DFT results

tetragonal CaZr<sub>2</sub>Co<sub>2</sub> (I4/mmm, No. 139) was studied in rev-vdW-DF2, where its ΔH<sub>f</sub> equals -0.13 eV per atom.
Within PET-MAD-S 1.6 (machine-learned potential), rhombohedral ordered GeS<sub>1.75</sub>Te<sub>0.25</sub> (R3m, No. 160) is found to have an isotropic shear modulus μ (Hill approximation) of 26.98 GPa, a Hill-averaged Young's modulus of 69.56 GPa, an elastic tensor component C<sub>11</sub> of 90.06 GPa, an elastic tensor component C<sub>12</sub> of 32.24 GPa, an elastic tensor component C<sub>13</sub> of 34.33 GPa and an elastic tensor component C<sub>33</sub> of 115.8 GPa.
Within DFT (PBEsol), cubic Ti<sub>3</sub>Cu (Pm-3n, No. 223) (remark: without LO-TO splitting) is found to have a highest-frequency Γ mode without LO–TO splitting of 301 cm^-1.
tetragonal Sr<sub>5</sub>OSe<sub>4</sub> (I4/mmm, No. 139) (at 1 GPa) was studied in hybrid DFT (HSE06) (remark: without LO-TO splitting), where its highest-frequency Γ mode without LO–TO splitting equals 339 cm^-1.
Within DFT (r2SCAN), hexagonal LaAuSn (P6<sub>3</sub>mc, No. 186) (+2% biaxial strain in the (0001) plane, other dimensions held) is found to have a strain energy of 12.97 meV atom⁻¹ and an average in-plane stress (tensile positive) of 3.699 GPa.
9R-BaRuO<sub>3</sub> (R-3m, No. 166) (-2.4% uniaxial strain along [11-20]) was studied in DFT (r2SCAN) (remark: doubtful: the average over energy may be far from the value at the Fermi level itself, and can even change the other way), where its average DOS within approximately ±0.4 eV of the Fermi level equals 0.580 states/eV per atom.
Within PBEsol+DMFT, tetragonal HfTiGe<sub>2</sub>O<sub>8</sub> (I-4, No. 82) (on the lattice of HfZrGe2O8) is found to have a highest long-lived on-site d-electron moment in the paramagnetic (PM) phase of 0.029 Bohr magnetons and a largest instantaneous d-shell magnetic moment of 1.143 Bohr magnetons.
tetragonal PtCoNi<sub>2</sub>Si<sub>2</sub> (P4mm, No. 99) was studied in RPA@r²SCAN, where its ΔH<sub>f</sub> equals -0.42 eV per atom.